Calculated properties

Nb3Co8 (space group C2/m), (100) surface, 4.0 Å film
functional: DFT (PBE)
net magnetic moment: 0.55 μB/atom

BiSbMnFeO₆ (space group R3)
functional: DFT-LDA
net magnetic moment: 0.71 μB/atom